{"compound": "Mo3B4", "space_group": "Immm", "method": "PBEsol", "lowest optical-branch frequency at the BZ center (negative for an imaginary mode) [cm^-1]": 104.4}
{"compound": "ordered Hg0.4Zn0.6S0.4Te0.6", "space_group": "Imm2", "system": "-2% strain applied along the [100] axis", "method": "Stillinger-Weber (force field)", "average volume per atom [Å^3/atom]": 26.6}
{"compound": "zinc selenide", "space_group": "R3m", "system": "-1% (0001) biaxial strain", "method": "HSE06", "calculated Eg^dir [eV]": 2.389, "energy relative to the unstrained structure [meV/atom]": 1.890, "average in-plane normal stress (+ tensile, − compressive) [GPa]": -1.325, "lab value": "unstrained ZnSe (zincblende, F-43m): band gap = 2.7 eV (298 K)"}
{"compound": "Ti2Co2Ag", "space_group": "Immm", "method": "r2SCAN+rVV10", "total magnetic moment per atom [μ_B/atom]": 0.13}